DFT results

At the DFT-PBE level, Dy5Co2In4 [Pbam] shows an a-axis length of 7.918 Å, a unit cell dimension b of 17.96 Å and a lattice parameter c of 3.604 Å.
According to DFT-PBEsol, trigonal AlGa2AsSb2 [P3m1, #156] (+1% equibiaxial strain in (0001)) has an a-axis length of 4.278 Å, a lattice parameter c of 10.29 Å, a ρ of 4.937 g/cc, an avg. NN distance rNN of 2.565 Å, a shortest Sb nearest-neighbour distance of 2.628 Å and a largest Sb–ligand distance in the first coordination shell of 2.649 Å.
At the DFT-PBEsol level, orthorhombic Al2B2SbP3 [Fmm2, #42] shows an a-axis length of 7.097 Å, a unit cell dimension b of 7.254 Å, a lattice parameter c of 10.74 Å, a ρ of 3.486 g/cc and an avg. NN distance rNN of 2.142 Å.
At the DFT-PBEsol level, tetragonal SnTaBa2O6 [P4/mmm, #123] shows an a-axis length of 4.103 Å, a lattice parameter c of 16.52 Å, a ρ of 8.006 g/cc and an avg. NN distance rNN of 2.208 Å.
According to DFT (LDA), orthorhombic AgSb2Au [Cmmm, #65] has an a-axis length of 3.072 Å, a unit cell dimension b of 5.649 Å, a lattice parameter c of 9.927 Å, a ρ of 10.57 g/cc, an avg. NN distance rNN of 2.909 Å and a shortest Sb nearest-neighbour distance of 2.900 Å.
According to PBE+U, monoclinic NiV2O3F3 [Pc, #7] has an a-axis length of 4.707 Å, a unit cell dimension b of 4.701 Å, a lattice parameter c of 10.36 Å and an angle between the a and c axes of the conventional cell of 117.0 deg.
According to DFT-PBEsol, cubic NiCoFe2 [Fm-3m, #225] (at 6 gigapascals) has an a-axis length of 5.572 Å, a ρ of 8.803 g/cc, an avg. NN distance rNN of 2.413 Å, a shortest Fe nearest-neighbour distance of 2.413 Å, a largest Fe–ligand distance in the first coordination shell of 2.413 Å and a volume change of -2.685 %.
According to DFT-r2SCAN, Ti2TaNbN4 [R3m] (-0.8% biaxial strain in the (0001) plane) has an a-axis length of 3.018 Å, a lattice parameter c of 30.60 Å, a ρ of 8.783 g/cc, an avg. NN distance rNN of 2.138 Å, a shortest Ta nearest-neighbour distance of 2.174 Å and a largest Ta–ligand distance in the first coordination shell of 2.183 Å.
According to DFT-PBEsol, tetragonal ZrFe2Si2 [I4/mmm, #139] (-2.4% equibiaxial strain in (001)) has an a-axis length of 3.716 Å, a lattice parameter c of 9.567 Å, a ρ of 6.514 g/cc, an avg. NN distance rNN of 2.350 Å, a shortest Fe nearest-neighbour distance of 2.217 Å and a largest Fe–ligand distance in the first coordination shell of 2.217 Å.
At the DFT-r2SCAN level, ZrTi3O8 [P2] (-0.8% uniaxial strain along [001]) shows an a-axis length of 4.686 Å, a unit cell dimension b of 5.569 Å, a lattice parameter c of 4.938 Å, a ρ of 4.676 g/cc, an avg. NN distance rNN of 1.888 Å and a shortest O nearest-neighbour distance of 1.860 Å.
According to DFT-PBEsol, Zn2HfSnO6 [R3] (-2% biaxial strain in the (0001) plane) has an a-axis length of 5.173 Å, a lattice parameter c of 14.48 Å, a ρ of 7.780 g/cc, an avg. NN distance rNN of 1.985 Å, a shortest Sn nearest-neighbour distance of 2.034 Å and a largest Sn–ligand distance in the first coordination shell of 2.086 Å.
At the DFT-PBE level, BiRuO3 [R3m] shows an a-axis length of 5.780 Å, a lattice parameter c of 6.982 Å, a ρ of 8.830 g/cc and an avg. NN distance rNN of 2.065 Å.
According to DFT-PBEsol, orthorhombic Sn3Ge3Se3TeS2 [Amm2, #38] has an a-axis length of 5.786 Å, a unit cell dimension b of 5.767 Å, a lattice parameter c of 17.30 Å, a ρ of 5.768 g/cc, an avg. NN distance rNN of 2.706 Å and a shortest Sn nearest-neighbour distance of 2.643 Å.
According to DFT-PBEsol, ScGaN2 [P3m1] has an a-axis length of 3.359 Å, a lattice parameter c of 5.235 Å, a ρ of 4.633 g/cc and an avg. NN distance rNN of 1.984 Å.
At the DFT-PBE level, tetragonal SnTiSr2O6 [I4/m, #87] (uniaxial strain ε = +1% along [001]) shows an a-axis length of 5.638 Å, a lattice parameter c of 8.198 Å, a ρ of 5.579 g/cc, an avg. NN distance rNN of 2.120 Å, a shortest Sr nearest-neighbour distance of 2.631 Å and a largest Sr–ligand distance in the first coordination shell of 3.109 Å.
At the DFT-PBE level, orthorhombic Sn2PbBaO6 [Pmm2, #25] (at 8 gigapascals) shows an a-axis length of 4.097 Å, a unit cell dimension b of 8.176 Å, a lattice parameter c of 4.099 Å, a ρ of 8.199 g/cc, an avg. NN distance rNN of 2.176 Å and a shortest Sn nearest-neighbour distance of 2.025 Å.